We ran DFT-r2SCAN on an O atom (bonded to 1 Ga and 3 Zn; 3.02 Å from the defect) at interstitial H (charge -1; as H on metal; nearest metals Ga at 1.6 Å, Zn at 2.1 Å, Ga at 3.2 Å, Zn at 3.4 Å and In at 3.7 Å) in amorphous InGaZnO4 of low density (4.75 g/cm³) (remark: not checked against measurements; a learned potential made the glass; usually not the lowest form at this charge; without the cell's charged background, about 0.2 eV higher per unit of positive charge; with the core hole its sign may differ) and found that its initial-state chemical shift of the O 1s binding energy from its mean in the defect-free film is -0.60 eV and its initial-state contribution to the O 1s binding energy shift, referenced to the same atom with no defect present is -0.09 eV.